Ir (Fm-3m, No. 225), Cl randomly substituted for Ir, 2.9 for every 100 atomic sites of the perfect crystal
functional: r2SCAN on PBEsol geometries
approximate relative contribution of iridium to the PDOS at EF: 99 %
approximate relative contribution of chlorine to the PDOS at EF: 1 %

Cu (Fm-3m), randomly placed Mg atoms on Cu sites, 5.8 per 100 lattice sites
functional: r2SCAN on PBEsol geometries
approximate relative contribution of copper to the PDOS at EF: 98 %
approximate relative contribution of magnesium to the PDOS at EF: 2 %

Ta (Im-3m), randomly placed Cu atoms on Ta sites, 12.0 per 100 lattice sites
functional: r2SCAN on PBEsol geometries
approximate relative contribution of tantalum to the PDOS at EF: 95 %
approximate relative contribution of copper to the PDOS at EF: 5 %